First-principles data

Formula; Case; Theory; Ga-N WBO (bond to leaving group); IAO net charge q(Ga) of the central atom [e]; Leaving-nitrogen IAO charge [e]; Wiberg index of the developing Ga···F bond
the first transition state in the aqueous cleavage of the Ga-N bond of Ga(OH)F(H2O)-NHGa(OH)2(H2O) (a cluster model of GaN) by F⁻; "3 further explicit waters, etchant at 1 mol/L, a path on which the metal first binds the new group; at this point: Ga-F forms"; ωB97M-V/SMD//B3LYP-D4; 0.52; 1.35; -0.94; 0.13